Computed values

Q: What does r2SCAN give for Y6Ru4ZnCd (P4/mmm) (-2.25% uniaxial strain along [001])?
A: The lattice constant a is 3.454 Å, the lattice constant c is 42.21 Å, the density is 7.356 g/cm³, the mean distance to the nearest neighbour is 2.961 Å, the shortest distance from Ru to its first shell of neighbours is 2.902 Å and the longest distance from Ru to its first shell of neighbours is 2.990 Å.